{"compound": "Ag2P2O7", "space_group": "C2/m", "method": "DFT (PBEsol)", "density of states within about 0.4 eV of the Fermi level [states/eV per atom]": 0.305}
{"compound": "Ta2GaC MAX phase", "space_group": "P63/mmc", "method": "optB88-vdW", "density of states within about 0.4 eV of the Fermi level [states/eV per atom]": 0.369}